Calculated properties

In,Nb-codoped polar orthorhombic ZrO2 (Pca2₁) with 12.5% In and 12.5% Nb on the cation sites, fully relaxed Zr24In4Nb4O64 supercell, one special quasi-random structure by r2SCAN+rVV10 (remark: not checked against measurements) -> a-axis lattice constant 5.272 Å, lattice constant b 5.041 Å, c lattice parameter 5.079 Å
non-crystalline InGaZnO4 carrying 6.9 OH per nm² of surface, Cl atom (in ClH2Si; bonded to Si) of reacted SiH2Cl2 (split into ClH2Si (on O) and Cl (on Ga)), adsorption density 0.86 nm⁻² by r2SCAN+rVV10 (remark: one small patch, and a learned potential made the glass; the surface is metastable, as it has a lower form; other products may be lower) -> internuclear distance of the chlorine-silicon bond 2.08 Å, Δz above the uppermost heavy atom of the adsorbate-free surface 0.4 Å